Simulation summary

| crystal | symmetry | functional | density of electronic states at ε_F [per eV per atom] |
|---|---|---|---|
| HfRh6SiP3 | P-6 | DFT-r2SCAN | 0.30 |
| ordered Mg2.5Zn0.5Pd2 | P4/mmm | DFT-r2SCAN | 0.31 |
| BaAuSn2Ge | I4mm | DFT-r2SCAN | 0.20 |
| FePd12In3 | P4/mmm | DFT-r2SCAN | 0.66 |
| VPd5P | P4/mmm | DFT-r2SCAN | 0.44 |
| Ni8Ge2Sb | C2/m | DFT-r2SCAN | 0.64 |
| ScMgRhPd | F-43m | DFT-r2SCAN | 0.46 |
| Ti2Zn2Sn | Cmmm | DFT-r2SCAN | 0.40 |
| La3Ni2Rh2Si4 | Immm | DFT-r2SCAN | 0.65 |
| Y2MgAg | Fm-3m | DFT-r2SCAN | 0.93 |
| MgNi6Zn6 | Immm | DFT-r2SCAN | 0.50 |
| Mg2NiGe | P63/mmc | DFT-r2SCAN | 0.35 |
| Y4UAs5 | I4/m | DFT-r2SCAN | 0.28 |
| Ba6Pb2NF | Fm-3m | r²SCAN+rVV10 | 0.021 |
| CaFe2Ge3 | Cmcm | DFT-r2SCAN | 0.17 |
| Ca3Zn8Al3 | Immm | DFT-r2SCAN | 0.36 |